| Compound | Symmetry | System | Functional | Quadrupole coupling eQVzz/h of ²⁷Al [MHz] | Net spin on the atom (in its Voronoi cell) [electrons] |
|---|---|---|---|---|---|
| sapphire (Al2O3) | - | vacancy on the O sublattice adjacent to a substitutional Y impurity at the Al site (V_O–Y_Al), charge -1, spin 1/2, about C1 symmetry, nucleus: Al with 5 O at 1.82 to 2.05 Å, 2.7 Å from the atom with the most spin | r2SCAN on HSE06 geometries | -10.7 | 0.229 |
| wurtzite AlN | P63mc | interstitial H atom adjacent to a substitutional Ti impurity at the Al site (H_i–Ti_Al), charge -2, spin 1, about Cs symmetry, nucleus: Al with 4 N at 1.82 to 1.91 Å, 3.07 Å from the atom with the most spin, mean of 2 alike | DD-PBE0 on HSE06 geometries | -4.48 | 0.010 |